{"compound": "PbGeBr4", "space_group": "P2/m", "method": "optB88-vdW", "remark": "doubtful: it includes the strain energy of another functional's geometry", "ΔHf [eV per atom]": -1.02}
{"compound": "Co4Pt3Ni3", "space_group": "P3m1", "method": "DFT (r2SCAN)", "ΔHf [eV per atom]": 0.02}
{"compound": "PtCu5Ti4", "space_group": "P3m1", "method": "hybrid DFT (HSE06)", "remark": "doubtful: it includes the strain energy of another functional's geometry", "ΔHf [eV per atom]": 0.09}
{"compound": "Sr2Pt3CdSb4", "space_group": "P-4m2", "method": "hybrid DFT (HSE06)", "remark": "doubtful: it includes the strain energy of another functional's geometry", "ΔHf [eV per atom]": -0.81}
{"compound": "CdMg3O4", "space_group": "R-3m", "method": "RPA@r²SCAN", "ΔHf [eV per atom]": -2.57}
{"compound": "MgGeAl2In2O8", "space_group": "Cm", "method": "DFT (PBEsol)", "ΔHf [eV per atom]": -2.13}
{"compound": "Nb3Zn2", "space_group": "I4/mmm", "method": "r²SCAN+SOC", "ΔHf [eV per atom]": 0.05}
{"compound": "Zr3NbAl2C2", "space_group": "P-6m2", "method": "MS0", "remark": "doubtful: it includes the strain energy of another functional's geometry", "ΔHf [eV per atom]": -0.67}